First-principles data

[DFT-PBEsol] Li5AlO4 [P-4m2]: magnetic moment = 0.00 μB per atom
[DFT-PBE] OsGa2Al [P42/mnm]: magnetic moment = 0.00 μB per atom
[r2SCAN+U] KPdCrF6 [Imma]: magnetic moment = 0.11 μB per atom
[DFT-r2SCAN] CoPdP6 [C2/m]: magnetic moment = 0.00 μB per atom
[DFT-PBE] K3GaF6 [Fm-3m]: magnetic moment = 0.00 μB per atom
[r2SCAN+rVV10] K2NaGaP2 [Ibam]: magnetic moment = 0.00 μB per atom
[DFT-PBE] CsCuMgSe2 [I-4m2]: magnetic moment = 0.00 μB per atom
[DFT-r2SCAN] EuAs2O4 [Aea2] (remark: the magnetic order is undecided): magnetic moment = 0.00 μB per atom